Within r2SCAN, the (110) surface of Pd2AuBi (Fm-3m) (7.0 Å film) is found to have a mean nearest-neighbour (NN) spacing of 2.798 Å, a film thickness (nucleus to nucleus) of 4.902 Å and a closest atom–atom distance of 2.757 Å.
Within PET-OMat-S (machine-learned potential), monoclinic SrCa$_3$Pd$_4$Cu$_2$Ge$_6$ (Cm, #8) is found to have a polycrystalline transverse sound velocity of 2.059 km s⁻¹ and a θ$_D$ from elastic constants of 252.2 K.
Within r2SCAN, orthorhombic BaSr$_2$FeO$_5$ (Immm, #71) is found to have a maximum local spin moment of 3.392 Bohr magnetons.
A neutral vacant As site ($\mathrm{Vac_{As}}$) (next to 4 In) in triclinic In$_3$GaPAs$_3$ (P1, #1) (32-atom cell) was studied in r2SCAN, where its mean radial shift ⟨Δr⟩ of the defect's first neighbours (negative if inward) equals -0.265 Å and its maximum change in position of a host atom equals 0.587 Å.
Within HSE06, Ta7In (Cmmm) is found to have a K$_0$ of 184 GPa.
Within PBEsol+DMFT, hexagonal Sc$_3$RhGa$_3$Si$_2$ (P$\bar{6}$2m, #189) is found to have a long-time d-shell moment in the paramagnet (maximum over sites) of 0.041 Bohr magnetons, a largest instantaneous d-shell moment m$_{inst}$ of 1.171 Bohr magnetons and a quasi-particle mass in units of the bare band mass of 1.010.
monoclinic FeSeO$_3$F (P2$_1$/c, #14) was studied in MS-PBEl (remark: not the ground state), where its maximum local spin moment equals 4.160 Bohr magnetons.
A neutral As vacancy (next to 1 As and 3 Pt) in Pt3AuAs8 (R-3) (24-atom cell, from the pure elements) was studied in LDA (remark: doubtful: it includes the strain energy of another functional's geometry), where its E$_{form}$ equals 3.0 eV.
Within rev-vdW-DF2, a neutral vacant As site ($\mathrm{Vac_{As}}$) (site 2 of 3) in tetragonal Sr$_2$Cu$_3$NiAs$_4$ (P$\bar{4}$m2, #115) (30-atom cell, from the pure elements) (remark: doubtful: it includes the strain energy of another functional's geometry) is found to have an E$_{form}$ of 0.7 eV.
Within PBEsol, tetragonal RhCo$_4$ (101) (I4/mmm, #139) (10.1 Å film) is found to have a mean nearest-neighbour (NN) spacing of 2.399 Å, a film thickness (nucleus to nucleus) of 9.140 Å and a closest atom–atom distance of 2.328 Å.
Mg substituting for Mo (site 1 of 2) in MoN (P31c) (1 in 24) was studied in PBEsol, where its electronic DOS in a window of about ±0.4 eV centered on the Fermi energy equals 0.414 states/eV per atom.
A (110) surface slab of La$_2$Ti$_2$O$_7$ (about 12 Å thick (on the ordered crystal's own axes), with Se for the outermost O) was studied in HISS, where its ionization potential (IP) equals 7.2 eV.